DFT results

compound & symmetry & system & method & result & measured \\
\hline
trigonal GaN$_3$Sc$_2$ & #164 & - & PBE & lattice constant a 3.161 Å; lattice constant c 7.588 Å; density 5.100 g/cm³; mean distance to the nearest neighbour 2.210 Å; shortest distance from Sc to its first shell of neighbours 2.229 Å; longest distance from Sc to its first shell of neighbours 2.250 Å & - \\
rhombohedral Cd$_4$Se$_4$TeZn & #160 & -2% uniaxial strain parallel to [0001] & PBE & lattice constant a 4.402 Å; lattice constant c 52.79 Å; density 5.390 g/cm³; mean distance to the nearest neighbour 2.632 Å; shortest distance from Cd to its first shell of neighbours 2.654 Å; longest distance from Cd to its first shell of neighbours 2.828 Å & - \\
orthorhombic bismuth orthoniobate & #65 & pressurized to 8 GPa & PBEsol & lattice constant a 7.077 Å; lattice constant b 7.112 Å; lattice constant c 3.182 Å; density 7.588 g/cm³; mean distance to the nearest neighbour 2.010 Å; shortest distance from O to its first shell of neighbours 1.911 Å & BiNbO4 (phase not stated) at ambient pressure: density 7.297 g/cm³ (from XRD lattice parameters) \\
W3MoO12 & I4mm & +1% uniaxial strain along [110] & LDA & lattice constant a 7.512 Å; lattice constant c 7.763 Å; density 6.364 g/cm³; mean distance to the nearest neighbour 1.826 Å; shortest distance from W to its first shell of neighbours 1.758 Å; longest distance from W to its first shell of neighbours 2.106 Å & - \\
monoclinic C$_5$Ge$_2$Si$_4$Sn$_3$ & #8 & pressurized to 3 GPa & r2SCAN & lattice constant a 13.12 Å; lattice constant b 3.158 Å; lattice constant c 9.982 Å; density 5.411 g/cm³; mean distance to the nearest neighbour 2.026 Å; shortest distance from Si to its first shell of neighbours 1.816 Å & - \\
hexagonal F$_9$K$_2$Mn$_3$Rb & #194 & - & PBE+U & lattice constant a 6.110 Å; lattice constant c 15.11 Å & - \\
W4MoN5 & P-6m2 & -1% biaxial strain in the (0001) plane & PBEsol & lattice constant a 2.817 Å; lattice constant c 14.46 Å; density 15.06 g/cm³; mean distance to the nearest neighbour 2.165 Å; shortest distance from N to its first shell of neighbours 2.142 Å; longest distance from N to its first shell of neighbours 2.203 Å & - \\
hexagonal CORu$_2$ & #187 & - & PBEsol & lattice constant a 2.779 Å; lattice constant c 11.96 Å; density 9.554 g/cm³; mean distance to the nearest neighbour 2.093 Å & - \\